Simulation summary

According to r²SCAN+rVV10, La4SiPBr2 (P2/m) has a ρλ along the worst axis of 46.8 ×10⁻¹⁶ Ω m².

At the r2SCAN meta-GGA level, the Ba-Pt-Ag compound Ba₃Pt₈Ag (R3m, No. 160) shows an imaginary part of the interband dielectric function at 0.5 eV of 38, an imaginary part of the interband dielectric function at 0.75 eV of 29, an imaginary part of the interband dielectric function at 1 eV of 19, an imaginary part of the interband dielectric function at 1.25 eV of 18, an imaginary part of the interband dielectric function at 1.5 eV of 21 and an imaginary part of the interband dielectric function at 2 eV of 25.

At the r²SCAN+rVV10 level, LaSbS (P4/nmm, No. 129) (remark: metallic, and in good metals electrons carry most of the heat) shows a B/G ratio of 1.63, a longitudinal sound velocity v_L of 4.66 km s⁻¹, a v_t of 2.70 km s⁻¹, an average speed of sound of 3.00 km s⁻¹, a Θ_D of 300 K and a κ_L,min of 0.63 W m-1 K-1.

According to r²SCAN+rVV10, zirconium ditelluride (P6₃mc, No. 186) has a Zr-4d N(E_F) per eV per Zr atom of 0.42, a Te-5s N(E_F) per eV per Te atom of 0.005 and a Te-5p N(E_F) per eV per Te atom of 0.099.

At the r²SCAN+rVV10 level, Te3Se (C2/m) shows an elastic constant C44 of 27.7 GPa, an elastic constant C55 of 12.2 GPa, an elastic constant C66 of 10.4 GPa, an elastic constant C15 of -0.7 GPa, an elastic constant C25 of 19.3 GPa and an elastic constant C35 of 16.5 GPa.

At the r2SCAN meta-GGA level, the rubidium gallium molybdenum oxide RbGaMo₂O₈ (P3̄m1, No. 164) shows a 4p orbital population per Rb atom (occupied states) of 6.0, a band center ε_4p − E_VBM of occupied Rb states of -7.93 eV, a 4s orbital population per Ga atom (occupied states) of 0.4, a band center ε_4s − E_VBM of occupied Ga states of -6.26 eV, a 4p orbital population per Ga atom (occupied states) of 0.7 and a band center ε_4p − E_VBM of occupied Ga states of -4.25 eV.

According to r²SCAN+rVV10, the lead lutetium bromide PbLu₂Br₂ (R3̄m, No. 166) has an average volume per atom of 29.8 Å3/atom.

At the r2SCAN meta-GGA level, Heusler HoAg₂In shows a real relative permittivity (n² − k²) at 633 nm of 0.41 and an imaginary relative permittivity (2nk) at 633 nm of 23.

According to r2SCAN meta-GGA, the nickel telluride Ni₃Te₂ (Ibam, No. 72) has a Fermi-level DOS including spin-orbit effects of 0.68 per eV per atom.

At the r²SCAN+rVV10 level, HgGe2I4 (R-3m) shows a m_h (∥ ab) of 1.7 m_0 and an effective mass of holes in the c direction of 0.81 m_0.

According to r2SCAN meta-GGA, the palladium platinum antimonide PdPt₃Sb₂ (C2/m, No. 12) has an unscreened plasma energy of the conduction electrons of 3.66 eV, a lowest of the three principal unscreened plasma energies of 2.75 eV, a lowest bulk plasmon energy of 14.35 eV, a plasmonic quality factor −ε_1/ε_2 at 633 nm of 0.26, a solar absorptance α_s (opaque) of 39 % and a T_vis of a 10 nm film of 25 %.

At the HSE06 hybrid DFT level, the chromium oxide Cr₅O₈ (C2/m, No. 12) shows a calculated direct gap E_g^dir of 0.70 eV.